Simulation summary

formula, symmetry, method, remark, result
Cu₃TiHf, "P4/nmm, No. 129", r²SCAN, -, mean interband ε″ (800–2500 nm) 31
FeSc₂Y, "P4/mmm, No. 123", r²SCAN, -, Y 4d electron count per atom (filled states) 2.2; centre of gravity of the occupied Y 4d states with respect to the Fermi energy -0.96 eV; Sc 3d electron count per atom (filled states) 1.8; centre of gravity of the occupied Sc 3d states with respect to the Fermi energy -1.26 eV; Fe 3d electron count per atom (filled states) 6.9; centre of gravity of the occupied Fe 3d states with respect to the Fermi energy -1.85 eV
Y3Mg2AgAu3, Amm2, r²SCAN, -, reflectance trough wavelength 720 nm; reflectivity at the dip 57 %
Ir₂Tb₃Ge₃, "Cmcm, No. 63", r²SCAN, -, shear modulus G 55.9 GPa; Young's modulus 144 GPa; lateral contraction ratio ν 0.29; ρ 11.1 g/cm3; B 115 GPa; universal anisotropy index A^U 0.04
Rh₆VMg₅, "Cmmm, No. 65", r²SCAN, -, spectral extent of optical hyperbolicity 0.00 eV; mean interband ε″ (800–2500 nm) 33
inverse spinel nickel aluminum oxide, "Imma, No. 74", r2SCAN+U, -, nickel electric field gradient (V_zz) 6.29 ×10²¹ V/m²; quadrupole asymmetry parameter for nickel 0.12; Ni quadrupolar coupling constant C_Q (absolute value) 24.6 MHz; highest zero-field quadrupole resonance frequency of the Ni nuclei 12.3 MHz
Al₁₀Fe₂Th, "Cmcm, No. 63", r²SCAN, -, average QTAIM atomic volume of Th 22.6 Å^3; average QTAIM atomic volume of Fe 24.1 Å^3; average QTAIM atomic volume of Al 13.4 Å^3
TiMoBi, Cmcm, r2SCAN+rVV10, -, μ_0M 0.038 T; spin polarization at the Fermi level 0.0 %
C₁₂H₈CdN₂O₄S, "P4̄2₁m, No. 113", r2SCAN+rVV10, -, nearest-neighbour bond length d(H–C) 1.08 Å; closest C–C contact distance 1.21 Å; nearest-neighbour bond length d(N–C) 1.34 Å; nearest-neighbour bond length d(O–S) 1.48 Å; nearest-neighbour bond length d(Cd–O) 2.28 Å
GaZnMg, "P6̄m2, No. 187", r²SCAN, -, formation enthalpy -0.11 eV/atom
BaLa2(TeO6)(O2), P-1, r²SCAN, -, Te 5s electron count per atom (filled states) 0.7; occupied Te 5s band center relative to the valence band maximum -9.05 eV; Te 5p electron count per atom (filled states) 1.2; occupied Te 5p band center relative to the valence band maximum -5.26 eV; O 2p electron count per atom (filled states) 4.8; occupied O 2p band center relative to the valence band maximum -2.50 eV
C₄H₈CdCl₂N₈, "P2₁/c, No. 14", r2SCAN+rVV10, -, nearest-neighbour bond length d(N–H) 1.01 Å; nearest-neighbour bond length d(C–N) 1.18 Å; nearest-neighbour bond length d(H–Cl) 2.24 Å; nearest-neighbour bond length d(Cd–N) 2.30 Å
YRu3Si2, P6/mmm, r²SCAN, -, avg. Bader charge (Y) 1.82 e; avg. Bader charge (Ru) -0.88 e; avg. Bader charge (Si) 0.41 e
Bi₂SrSe₄, "R3̄m, No. 166", r2SCAN+rVV10, -, electron effective mass m* 0.24 m0
shandite-type Sn₂Ni₃S₂, -, r²SCAN, "metallic, and in good metals electrons carry most of the heat", "κ_e (Wiedemann–Franz, 300 K) 20 W/m·K; B/G 2.06; longitudinal wave speed c_L 4.42 km/s; transverse sound velocity 2.40 km/s; average sound velocity 2.68 km/s; Debye temperature θ_D 314 K; glass limit of κ_lat 0.80 W/m·K"
Zn₄PdRh₂, "I4/mmm, No. 139", r²SCAN, -, CIE 1976 lightness 80; a* value -1; b* value 4; chroma C* 4